Computed values

Calculations on a surface Ru atom (bonded to H and 9 Ru; level with the adsorbate-free surface's top heavy atom; one of 2 alike) beside reacted HCOOH (split into CHO2 (on Ru) and H (on Ru)) on clean Ru(0001) surface (adsorbate coverage of 0.99 per nm²) with r2SCAN on r2SCAN+rVV10 geometries (remark: other products may be lower) yield a Ru Bader charge (ground state) of 0.03 e and a final-state Bader charge of Ru, including the core-hole charge of -0.25 e.

Calculations on a surface Ru atom (bonded to 6 Al and 4 Ru, and to Cl of the adsorbate; 0.1 Å above the adsorbate-free surface's top heavy atom; one of 2 alike) beside intact adsorbed SiH2Cl2 on bare, unpassivated (110) RuAl (adsorbate coverage of 1.00 per nm²) with r2SCAN on r2SCAN+rVV10 geometries (remark: at best metastable, as a reacted form is lower) yield a Ru Bader charge (ground state) of -1.65 e and a final-state Bader charge of Ru, including the core-hole charge of -1.48 e.